DFT results

[DFT-PBEsol] Mg2Nb2O7 (C2/m): hole effective mass (harmonic mean over directions) = 1.539 m_e, VRH shear modulus G = 33.12 GPa, modulus of elasticity (Hill average) = 90.10 GPa, Poisson's ratio from the Hill-averaged bulk and shear moduli = 0.360, longitudinal wave velocity of the polycrystalline aggregate = 6.248 km/s
[DFT-HSE06] Al2GaMgZn (I4mm, No. 107) (remark: doubtful: it includes the strain energy of another functional's geometry): enthalpy of formation = -0.04 eV/atom
[DFT-PBEsol] Al3As2GaP2 (Pmm2, No. 25), at 3 GPa: lowest q = 0 optical phonon frequency ν_opt (minus sign if imaginary) = 72.48 1/cm, Tr(κL)/3 at 300 K = 31.18 W/m-K, direction-averaged lattice contribution to the thermal conductivity at 300 K with every element isotopically pure = 31.46 W/m-K
[ωB97X] Ba2KOSb (P4/mmm, No. 123): computed band-gap energy = 4.73 eV
[DFT-HSE06] BrI2InSn (Cm, No. 8): enthalpy of formation = -0.67 eV/atom
[AM05] RhTiZn (P4mm, No. 99): density of states N(E) averaged over approximately EF ± 0.2 eV = 0.584 states/eV per atom
[r2SCAN+SOC] AgCuZr (P4/nmm, No. 129): density of states N(E) averaged over approximately EF ± 0.2 eV = 0.482 states/eV per atom
[DFT-HSE06] stannite-type CdCu2GeTe4: enthalpy of formation = -0.30 eV/atom
[DFT-PBEsol] HfN3Zr2 (P-6m2, No. 187): atomic volume = 11.7 A^3/atom
[DFT-PBEsol] VW2 (C2/m): density of states N(E) averaged over approximately EF ± 0.2 eV = 0.506 states/eV per atom
[AM05] AlGaInP3 (Cm, No. 8): hole effective mass (harmonic mean over directions) = 0.256 m_e
[BLYP] IrPtW2 (Cmmm, No. 65): density of states N(E) averaged over approximately EF ± 0.2 eV = 0.706 states/eV per atom, avg. Fermi velocity vF = 4.253 10⁵ m/s
[HSE06+D3] Al3GaS2Se2 (Pm, No. 6): mean interatomic distance between gallium and its 4 nearest neighbouring atoms = 2.442 Å, mean interatomic distance between aluminum and its 4 nearest neighbouring atoms = 2.408 Å
[MS-PBEl] CaLi2OSe (P4/mmm, No. 123): hole effective mass (harmonic mean over directions) = 0.713 m_e
[DFT-PBEsol] Ga3Al3P2As4 (P3m1): vt (polycrystal) = 3.212 km/s, θD from the mean sound velocity = 380.1 K
[mBEEF] RuAl5 (Pmmm): density of states N(E) averaged over approximately EF ± 0.2 eV = 0.357 states/eV per atom
[DFT-HSE06] Cd2Hg2Se5Zn (Cm, No. 8): computed minimum direct energy gap = 0.835 eV
[MEAM (force field)] MoPt3 (Pmmn, No. 59), +1.6% biaxial strain in the (100) plane: atomic volume = 15.1 A^3/atom
[DFT-PBEsol] GaLaZn (C2/m, No. 12): ρ(300 K) = 56.2 μΩ·cm
[BEEF-vdW] RuV4W (Cmmm, No. 65): density of states N(E) averaged over approximately EF ± 0.2 eV = 0.536 states/eV per atom
[rigid-ion Morse (force field)] Ca2O10SiSnTi2 (C2, No. 5): lowest q = 0 optical phonon frequency ν_opt (minus sign if imaginary) = -46.28 1/cm
[DFT-PBEsol] La2PdZn (Amm2, No. 38): bulk modulus = 53 GPa
[GFN1-xTB (tight binding)] Al3P2As (Imm2), +0.5% biaxial strain in the (100) plane: energy relative to the unstrained structure = 0.465 meV atom⁻¹, average in-plane stress (tensile positive) = 0.683 GPa
[DFT-r2SCAN] Au5In (P-62m, No. 189): ρλ product along [001] = 8.668 10⁻¹⁶ Ω m²